Calculated properties

## Ti5Si3-on-Ti5Si3(0001) thermal ALD (Si/Ti-terminated starting surface, TiF4 pulse then SiH4 pulse), doses: 10 Pa for 2 s then 100 Pa for 10 s, with 5 s purges
a mean-field microkinetic model on optB88-vdW//rev-vdW-DF2 (worse than guessing on published processes) results
remark: this model missed its lab check; some by-products' volatility is assumed; self-limited growth, off the film's composition; the amount may depend on the film's assumed reach; the outcome rests on a by-product's vapour pressure, which is very unsure
net Si growth per cycle at 400 °C: 26 atoms/nm²
net Ti growth per cycle at 400 °C: 13 atoms/nm²

## thermal ALD of ZrSi2 on Si-terminated ZrSi2(021) (axes c < a < b) from ZrCl4, then SiH2Cl2, doses: 10 Pa for 2 s then 100 Pa for 10 s, with 5 s purges
a mean-field microkinetic model on optB88-vdW//rev-vdW-DF2 (worse than guessing on published processes) results
remark: this model missed its lab check; some by-products' volatility is assumed; saturation is unsure, as dense layers rebuild the surface; no growth of ZrSi2; that may be false, as this functional puts deposition too far uphill
net Si growth per cycle at 300 °C: 0.00 atoms/nm²
net Zr growth per cycle at 300 °C: 0.00 atoms/nm²
net Si growth per cycle at 400 °C: 0.048 atoms/nm²
net Zr growth per cycle at 400 °C: 0.024 atoms/nm²

## thermal ALD of TiSi2 on Si/Ti-terminated C54-TiSi2(131) (axes a < b < c) from Ti(N(CH3)2)3Cp, then SiHCl3, then H2, doses: 10 Pa for 2 s then 100 Pa for 10 s then 100 Pa for 10 s, with 5 s purges
a mean-field microkinetic model on r²SCAN+rVV10//rev-vdW-DF2 (worse than guessing on published processes) results
remark: this model missed its lab check; the precursor already loosens a ligand as it lands; the model has no sink for the precursor's carbon, so any that stays limits growth; some by-products' volatility is assumed; saturation is unsure, as dense layers rebuild the surface; no growth of TiSi2, with solid TiN favoured; that may be false, as this functional puts deposition too far uphill
net Si growth per cycle at 100 °C: 0.00 atoms/nm²
net Ti growth per cycle at 100 °C: 0.00 atoms/nm²